Calculated properties

[r2SCAN] amorphous In-Ga-Zn oxide (In:Ga:Zn = 2:1:3), Zn atom (bonded to 4 O; 3.61 Å from the defect) at an O vacancy holding one H (charge +1; as H on metal; the missing O was bonded to 2 In and 2 Zn; nearest metals Zn at 2.0 Å, In at 2.3 Å, In at 2.3 Å, Zn at 3.0 Å and Zn at 3.1 Å) (remark: such values missed their lab check; a learned potential made the glass): ⁶⁷Zn quadrupole coupling C_Q (eQV_zz/h) = 13.8 MHz, asymmetry parameter η of the electric field gradient tensor = 0.88
[r2SCAN] beta-Si3N4 (P63/m), hafnium-phosphorus pair (Hf_Si–P_Si), in the q = -1 charge state (remark: such values missed their lab check): N 1s core-electron binding energy shift ΔCEBE referenced to defect-free bulk (initial-state model, mean of 2 atoms at a distance of 3.3 Å from the defect centre) = -1.15 eV, N 1s initial-state CLS (binding-energy scale, perfect-crystal reference) of one atom at a distance of 3.4 Å from the defect centre = -0.59 eV, Si 2p core-electron binding energy shift ΔCEBE referenced to defect-free bulk (initial-state model, mean of 2 atoms at a distance of 3.6 Å from the defect centre) = -0.35 eV, N 1s initial-state CLS (binding-energy scale, perfect-crystal reference) of one atom at a distance of 3.7 Å from the defect centre = -0.93 eV, N 1s initial-state CLS (binding-energy scale, perfect-crystal reference) of one atom at a distance of 4.0 Å from the defect centre = -0.47 eV, N 1s core-electron binding energy shift ΔCEBE referenced to defect-free bulk (initial-state model, mean of 2 atoms at a distance of 4.3 Å from the defect centre) = -0.69 eV
[r2SCAN+rVV10] polar orthorhombic (Pca21) Hf0.5Zr0.5O2 with Gd on 12.5% of the cation sites and compensating vacancies on 3.12% of the O sites, clamped to the polar phase's (001) plane at -2% biaxial strain, in its own lowest orientation, one quasi-random Hf14Zr14Gd4O62 cell (remark: not checked against measurements): shortest lattice parameter of the pseudocubic cell = 4.985 Å, middle pseudocubic lattice parameter = 5.162 Å, length of the longest pseudocubic cell edge = 5.308 Å
[RPBE] silver at the coincidence interface of rhodium (111) with silicon-terminated 3C-SiC(111), 0.75 nm² of interface per solute atom, surface cell ratio 4:3, relative rotation 30°, residual SiC strain 0.7% / 0.7% (remark: the same calculation in r2SCAN missed its lab check; an idealized interface, with no sites tried inside the SiC; the conductor would break within itself first): solute-induced change in the work of separation per solute atom in the Rice-Wang model, solute on the Rh side after fracture (negative = embrittling) = -0.70 eV
[LAK on r2SCAN geometries] a-InZnO (In:Zn = 1:5), O atom (bonded to 4 Zn; 3.11 Å from the defect) at an O vacancy holding one H (charge +1; as H on metal; the missing O was bonded to 4 Zn; nearest metals Zn at 1.9 Å, Zn at 2.0 Å, Zn at 2.1 Å, Zn at 3.1 Å and Zn at 3.1 Å) (remark: such values missed their lab check; a learned potential made the glass): ¹⁷O quadrupole coupling constant (C_Q) = 3.16 MHz
[rev-vdW-DF2] H penetration into CoSi2(110) (Co/Si termination), most weakly bound atom of a 9.9 atoms/nm² H adlayer (8 per cell), the rest remaining adsorbed, from its most stable subsurface site within 2.15 Å of the surface to its most stable site at a depth of 2.15–4.3 Å (remark: not checked against measurements): overall activation energy (no ZPE) = 0.29 eV, ZPE(TS) − ZPE(IS) = -0.02 eV, prefactor of the rate constant at 300 °C = 8.6e+12 s⁻¹
[harmonic transition-state theory on rev-vdW-DF2] Al(C2H5)3* → Al(C2H5)2* + C2H5* step on a mixed Al/Sc-terminated Al3Sc(111) slab carrying 6.9 co-adsorbed Cl per nm², surface cell area 1.16 nm² (remark: this method missed its lab check on clean surfaces' barriers; the layer rearranges into a higher form than its reference, and a lower one may exist; any barrier to entering the layer is left out; may be too fast, as any rise to the separated fragments isn't counted): log10(sr) at 300 °C, with sr the reactive sticking coefficient without blocking by the layer = -4.9
[HSE06-D3(BJ)//r2SCAN+rVV10] hydroxylated monoclinic ZrO2 (-111) with terminal OH, bridging OH and H2O densities of 2.3, 2.3 and 2.3 nm⁻² respectively, reaction O-H* + Ta(NMe2)5 → O-Ta(NMe2)4* + HNMe2 (first ligand exchange), 1.33 nm² surface cell (remark: r2SCAN+rVV10 missed its lab check on barriers; the path ends above the lowest product, and the step's own rise may be far lower): overall barrier height, largest energy difference between any state and a later, higher one, counting desorption = 0.58 eV
[HSE06] wurtzite AlN, zinc-zirconium pair (Zn_Al–Zr_Al), energetically preferred configuration in each charge state (remark: not checked against measurements): thermodynamic transition level ε(+1/0) relative to the valence band maximum at a hydrostatic volumetric strain of -1.5% = 0.400 eV, thermodynamic transition level ε(+1/0) relative to the valence band maximum at a hydrostatic volumetric strain of +1.5% = 0.413 eV, CTL (+1/0) referenced to the valence band edge, -2% in-plane biaxial strain on (001) = 0.465 eV, CTL (+1/0) referenced to the valence band edge, +2% in-plane biaxial strain on (001) = 0.329 eV, ε(+1/0) − E_VBM for the lowest-energy orientation under [100] uniaxial stress at -1% strain = 0.419 eV, ε(+1/0) − E_VBM for the lowest-energy orientation under [100] uniaxial stress at +1% strain = 0.390 eV
[rev-vdW-DF2] Cu(cyclo[CCHCHCHCH])(P(CH3)3) adsorbed on Al/Cu-terminated θ-CuAl2(101): d(Cu–C) in the adsorbate = 2.08 Å, maximum C-C bond length within the adsorbate = 1.49 Å
[PBEsol ΔSCF on r2SCAN+rVV10 geometries] (010)-oriented β-Ga2O3 with a hydroxylated surface (terminal OH: 5.8 × 10¹⁴ cm⁻², bridging OH: 5.8 × 10¹⁴ cm⁻²), surface Ga atom (bonded to 5 O, and to O of the adsorbate; 1.8 Å below the adsorbate-free surface's top heavy atom) beside intact adsorbed HCOOH, 0.73 nm⁻² coverage (remark: its lab check passed, but had no case like this; partly dissociated, with a bond stretched by over 18%; at best metastable, as a reacted form is lower): binding energy offset of the gallium 2p3/2 photoemission peak from the substrate's own peak = 0.20 eV
[HSE06] rutile GeO2 (P42/mnm), As on Ge's site next to As on Ge's site, in its lowest form at each charge (remark: the pair may not be bound; its two charges lie on unlike sites or axes; not checked against measurements): transition level ε(+2/0) measured from the VBM = 3.18 eV, pressure coefficient of ε(+2/0) − EV = 30 meV/GPa, pressure coefficient of the energy separation from the (+2/0) level up to the CBM = 22 meV/GPa